Simulation summary

At the r2SCAN meta-GGA level, a (101)-oriented surface of BaHf₂O₆Pb (Imm2) shows a surface energy of 1.11 J/m².
At the r2SCAN+rVV10 level, InAsSe (Pbam) (temperature: 300, grain: 20) shows a lattice thermal conductivity in its best direction at 300 K by the Boltzmann equation in r2SCAN of 10.64 W/(m K), a mean lattice thermal conductivity with one isotope of each element at 300 K by the Boltzmann equation in r2SCAN of 4.32 W/(m K), a share of the heat-carrying phonons' scattering that is by four-phonon collisions at 300 K by the Boltzmann equation in r2SCAN of 10.9 %, a free path beyond which half of the heat is carried at 300 K by the Boltzmann equation in r2SCAN of 36.8 nm, a lattice thermal conductivity along a at 300 K by the Boltzmann equation in r2SCAN of 0.76 W/(m K) and a lattice thermal conductivity along b at 300 K by the Boltzmann equation in r2SCAN of 1.40 W/(m K).